First-principles data

Within hybrid DFT (HSE06), CoCs2SeSF in Cm, no. 8 is found to have a shortest distance from Co to its first shell of neighbours of 2.408 Å and a longest distance from Co to its first shell of neighbours of 2.458 Å.

Ni2PtCo3 in P2/m, no. 10 was studied in DFT (PBEsol), where its shortest distance from Co to its first shell of neighbours equals 2.400 Å and its longest distance from Co to its first shell of neighbours equals 2.583 Å.